Computed values

According to transition-state theory on r²SCAN+rVV10, bis(ethylcyclopentadienyl)ruthenium adsorbed on a full inhibitor layer of isopropanol (bound by iPrOH → C3H7O* + ½ H2; 3.4 per nm²), less one molecule per cell, on clean copper (111) surface (1.48 nm² of surface per supercell) (remark: not checked against measurements; with estimated vibrations) has an Arrhenius activation energy of molecular desorption at 250 °C of 0.92 eV, a log10 of the frequency factor for molecular desorption in s⁻¹ at 250 °C of 18.2, a log10 of the first-order rate constant for molecular desorption in s⁻¹ at 150 °C of 7.2, a log10 of the first-order rate constant for molecular desorption in s⁻¹ at 250 °C of 9.4 and a log10 of the first-order rate constant for molecular desorption in s⁻¹ at 350 °C of 10.8.
At the transition-state theory on r²SCAN+rVV10 level, bis(ethylcyclopentadienyl)manganese adsorbed on bare TiN(100) (1.16 nm² cell) (remark: not checked against measurements; crowded by its periodic images; the adsorbed molecule has a nearly broken bond; the gas's spin state is unsure) shows an Arrhenius activation energy of molecular desorption at 250 °C of 1.75 eV, a log10 of the frequency factor for molecular desorption in s⁻¹ at 250 °C of 20.2, a log10 of the first-order rate constant for molecular desorption in s⁻¹ at 150 °C of -0.7, a log10 of the first-order rate constant for molecular desorption in s⁻¹ at 250 °C of 3.3, a log10 of the first-order rate constant for molecular desorption in s⁻¹ at 350 °C of 6.0 and a log10 of the first-order rate constant for molecular desorption in s⁻¹ at 450 °C of 7.9.
According to transition-state theory on ωB97M-V//r²SCAN+rVV10, HfCl4 adsorbed on a full inhibitor layer of phenylphosphonic acid (bound by PhPO3H2 + OH* → PC6H5O3* + H* + H2O; 3.3 per nm²) on amorphous HfO2 with 6.7 OH per nm² (1.19 nm² cell) (remark: not checked against measurements; it binds more strongly between the inhibitors; one patch of a glass that a learned potential made; rates may be too high at low temperature; with estimated vibrations) has an Arrhenius activation energy of molecular desorption at 250 °C of 1.39 eV, a log10 of the first-order rate constant for molecular desorption in s⁻¹ at 150 °C of 2.1, a log10 of the first-order rate constant for molecular desorption in s⁻¹ at 250 °C of 5.3 and a log10 of the first-order rate constant for molecular desorption in s⁻¹ at 350 °C of 7.5.
At the transition-state theory on optB88-vdW//r²SCAN+rVV10 level, TaCl5 adsorbed on a full inhibitor layer of (dimethylamino)trimethylsilane (bound by SiMe3(NMe2) → SiC5H14N* + ½ H2; 1.9 per nm²), less one molecule per cell, on bare Ru(0001) (1.57 nm² cell) (remark: not checked against measurements; with estimated vibrations) shows an Arrhenius activation energy of molecular desorption at 400 °C of 3.59 eV, a log10 of the first-order rate constant for molecular desorption in s⁻¹ at 250 °C of -16.6, a log10 of the first-order rate constant for molecular desorption in s⁻¹ at 400 °C of -8.8 and a log10 of the first-order rate constant for molecular desorption in s⁻¹ at 550 °C of -4.0.
At the transition-state theory on r²SCAN+rVV10 level, bis(acetylacetonato)dioxomolybdenum adsorbed on a full inhibitor layer of acetic acid (bound by AcOH → C2H3O2* + ½ H2; 7.4 per nm²), less one molecule per cell, on bare W(110) (1.48 nm² cell) (remark: not checked against measurements; with estimated vibrations) shows an Arrhenius activation energy of molecular desorption at 250 °C of 0.67 eV, a log10 of the frequency factor for molecular desorption in s⁻¹ at 250 °C of 18.6, a log10 of the first-order rate constant for molecular desorption in s⁻¹ at 150 °C of 10.5, a log10 of the first-order rate constant for molecular desorption in s⁻¹ at 250 °C of 12.1 and a log10 of the first-order rate constant for molecular desorption in s⁻¹ at 350 °C of 13.1.
At the transition-state theory on ωB97M-V//r²SCAN+rVV10 level, tricarbonyl(trimethylenemethane)ruthenium adsorbed on a full inhibitor layer of benzoic acid (bound by PhCOOH + OH* → C7H5O2* + H2O; 3.4 per nm²) on amorphous SiO2 with 4.1 OH per nm² (1.45 nm² cell) (remark: not checked against measurements; one patch of a glass that a learned potential made; the slab has a lower form; with estimated vibrations) shows an Arrhenius activation energy of molecular desorption at 250 °C of 0.59 eV, a log10 of the first-order rate constant for molecular desorption in s⁻¹ at 150 °C of 10.5, a log10 of the first-order rate constant for molecular desorption in s⁻¹ at 250 °C of 11.9 and a log10 of the first-order rate constant for molecular desorption in s⁻¹ at 350 °C of 12.8.